Computed values

A surface Al atom (bonded to 3 O, and to F of the adsorbate; 1.7 Å below the adsorbate-free surface's top heavy atom) beside reacted HF (split into F (on Al) and H2O (with OH from the slab, with no bond to the surface)) on hydroxylated α-Al2O3(0001) (5.1 terminal OH/nm², 5.1 bridging OH/nm²) (coverage 0.73 per nm²) was studied in HSE06 ΔSCF on r2SCAN+rVV10 geometries (remark: its lab check passed, but had no case like this; other products may be lower), where its Al 2p3/2 core-level shift with respect to the substrate line equals 0.21 eV.
Within GGA-PBEsol, polar orthorhombic (Pca21) HfO2 with Al on 6.25% of the cation sites and V on 6.25% of the cation sites (stress-free, one quasi-random Hf28Al2V2O64 cell, uniform polarization reversal with the polar and spacer layers swapping roles) (remark: the same calculation in r2SCAN+rVV10 missed its lab check; real films switch at far lower fields) is found to have an ideal coercive field from the steepest point of the switching energy profile, forward of 6.9 MV/cm and an Ec (intrinsic, max. path slope, backward) of 7.4 MV/cm.
Within RPBE//rev-vdW-DF2, the reaction Ti(CH3)Cl3* → Ti(CH2)Cl3* + H* on Al-terminated γ-TiAl(110) precovered with 8.8 Cl per nm² (1.37 nm² cell) (remark: the layer has a lower arrangement that the search missed; the surface itself rearranges; counts from the reactant's rearranged layer; the search may have missed a lower arrangement of the layer; may include a further rebuilding of the surface; the layer is metastable) is found to have an apparent activation energy relative to the gas-phase reactant of 2.43 eV.
Within transition-state theory on r2SCAN+rVV10, the reaction Zn-O + HF → Zn-F + H-O of one molecule with one Zn-O bond in amorphous Zn2SiO4 (at one 1.95 Å bond picked as typical, with the attacked Zn bonded to 4 O, and the leaving O to 1 Si and 2 Zn at angles of 109° and 135° to the bond) (remark: not checked against measurements; a learned potential made the glass; other bonds change too; includes the molecule's move from another atom, where it may react more easily; rough, as the saddle's unstable mode wasn't resolved; the attacked bond doesn't fully break; a higher saddle may lie on the way; no tunnelling or back reaction) is found to have a log10(A/s⁻¹) at 25 °C (ZPE term included in A) of 12.0, a log10(A/s⁻¹) at 400 °C (ZPE term included in A) of 12.3 and a log10(A/s⁻¹) at 900 °C (ZPE term included in A) of 12.4.
An O atom (bonded to 4 In; 3.73 Å from the defect) at an O vacancy holding one H (charge +1; as H on metal; the missing O was bonded to 4 In; nearest metals In at 2.1 Å, In at 2.2 Å, In at 2.3 Å, In at 2.8 Å and In at 3.8 Å) in a-In–Ga–Zn–O with cation ratio In:Ga:Zn = 4:1:1 was studied in r²SCAN (remark: not checked against measurements; a learned potential made the glass; without the cell's charged background, about 0.2 eV higher per unit of positive charge; with the core hole its sign may differ), where its O 1s BE shift (initial state only) vs. mean O BE of the defect-free film equals 0.16 eV and its initial-state O 1s core-level shift (CLS) from the same atom's binding energy in the pristine structure equals 0.01 eV.
SiHBr3* → SiHBr2* + Br* on the Si-terminated Mo5Si3(110) surface was studied in harmonic transition-state theory on r2SCAN+rVV10//rev-vdW-DF2 (remark: the same calculation in rev-vdW-DF2 missed its lab check on barriers), where its log10 k_fwd (s⁻¹) at 200 °C equals 7.8, its log10 k_fwd (s⁻¹) at 300 °C equals 8.7, its log10 k_fwd (s⁻¹) at 400 °C equals 9.2, its log₁₀(k_−1/s⁻¹), reverse step, per site with θ = 1 for each reacting adsorbate, T = 300 °C equals -10.9 and its log10 of the reactive sticking coefficient at 300 °C equals -3.5.
Within r²SCAN, Ag replacing Zn (AgZn) in sphalerite (zinc sulfide) (charge -1, atom: Zn with 4 S at 2.28 to 2.35 Å, 3.8 Å from the defect) is found to have a ground-state q_Bader(Zn) of 0.94 e and a Bader charge difference Δq of Zn (defective minus pristine crystal) of 0.00 e.
Si_C near the SiO2/4H-SiC polar-face interfaces (model 3) (5.8 Å into the 4H-SiC from interface 2, the C face, (000-1), of 4H-SiC against SiO2, at a site bonded to 4 Si) was studied in HISS (remark: one site in one model; the same calculation in HSE06 missed its lab check), where its position of the +1/0 charge transition level relative to the valence-band maximum of 4H-SiC equals 0.47 eV.